Computed values

According to rev-vdW-DF2, adsorbed (CH3)3CNH2 on Mo(110) with preadsorbed C6H6 at 1.7 per nm² (A = 1.75 nm²) has a shortest bond from adsorbate N to surface Mo of 2.33 Å, a longest C-C bond length within the adsorbate of 1.54 Å and a C-N bond length within the adsorbate of 1.51 Å.